First-principles data

RPBE//r²SCAN+rVV10 gives the etch step (*O)3Sn(OH) + HF(g) → (*O)3SnF + H2O(g) (HF replacing OH; Sn in place of the reacting Si atom) on hydroxylated α-cristobalite SiO2(101) (4.9 OH/nm², single silanols) (1.63 nm² surface cell) (remark: not checked against measurements) a ΔE_rxn with reactants and products at infinite separation of -0.25 eV, a reaction energy from separated reactants to adsorbed products of -0.61 eV and a desorption energy of the gas-phase product of 0.36 eV. r²SCAN predicts that an In atom (neighbours O at 2.06, 2.07, 2.12, 2.20 and 2.21 Å; nearest metal Ga at 2.92 Å; 2.49 Å from the defect) at an O vacancy holding two H (charge +1; as two H on metals; the missing O was bonded to 2 In and 1 Ga; nearest metals Ga at 1.7 Å, In at 2.0 Å, In at 2.4 Å, Ga at 3.3 Å and Zn at 3.9 Å) in low-density amorphous InGaZnO4 (4.75 g/cm³) (remark: a learned potential made the glass; the structure isn't a minimum in HSE06; this form is never the stable one in HSE06) has a local s spin magnetization inside the PAW sphere of -0.005 electrons, a p-orbital spin population in the atom's PAW sphere of -0.002 electrons and a spin-up minus spin-down d occupation in the atom's PAW sphere of 0.004 electrons.